| Crystal | Space group | Case | Method | Lattice thermal conductivity [W/(m K)] | Isotopically pure lattice thermal conductivity [W/(m K)] | Lattice thermal conductivity in 100 nm grains [W/(m K)] | Lattice thermal diffusivity [mm²/s] | Isochoric heat capacity [MJ/(m³ K)] | Heat capacity weighted anharmonic linewidth percent of frequency |
|---|---|---|---|---|---|---|---|---|---|
| tetragonal Ag2Cu2O3 | I41/amd, #141 | at 600 K | DFT-r2SCAN | 2.7 | 2.7 | 2.4 | 0.90 | 2.98 | 5.0 |
| monoclinic CuPtTeO6 | C2/c, #15 | at 600 K | DFT-r2SCAN | 4.8 | 4.8 | 3.8 | 1.4 | 3.35 | 2.1 |